Q: What does r2SCAN give for MgZn4InAlO8 [Pm]?
A: The shear modulus is 55 GPa and the Young's modulus is 148 GPa.

Q: What does PBEsol give for Re2OsC [P-6m2]?
A: The shear modulus is 273 GPa and the Young's modulus is 675 GPa.

Task: estimate the r2SCAN result for Y2Tc3Ru [P63/mmc].
Answer: shear modulus 36.1 GPa and Young's modulus 101 GPa

Task: estimate the r2SCAN+rVV10 result for hexagonal Sb2Te.
Answer: shear modulus 23 GPa and Young's modulus 58 GPa